| crystal | symmetry | theory | remark | enthalpy of formation [eV/atom] |
|---|---|---|---|---|
| La2FeAlO6 | R-3 | PBEsol | doubtful: it includes the strain energy of another functional's geometry | -2.9 |
| HfTaO4 | I41/a | PBE | - | -2.9 |
| TaTi2S4Se2 | P-3m1 | PBE+D3(BJ) | - | -1.2 |
| Mg3Hf3Tl2 | Amm2 | LDA | - | 0.0 |
| In6Se7 | P21/m | PBEsol | - | -0.5 |
| VTa2CN2 | P3m1 | PET-MAD-S 1.6 (machine-learned potential) | - | -1.0 |
| TiAu2 | I4/mmm | LAK | doubtful: it includes the strain energy of another functional's geometry | -0.3 |
| Ag5InSn2 | Pmm2 | PET-OMAD-S (machine-learned potential) | - | 0.0 |
| Ni2CoSn | Fm-3m | rSCAN | - | 0.0 |
| InGaP2 | P3m1 | PBEsol+D3 | - | -0.3 |
| NbSnS4 | P-3m1 | r²SCAN+D3(BJ) | - | -0.9 |
| Co22B6Sb | Fm-3m | PBE | - | -0.1 |